crystal	symmetry	theory	real part of the dielectric function at 633 nm	ε″(633 nm)
NbPd$_4$Au	C2/m	r2SCAN meta-GGA	-0.35	28